First-principles data

1. ZnAgAu2(11-20) surface in R-3m, rhombohedral, 5.8 Å thin film: PBEsol surface energy 1.12 J/m2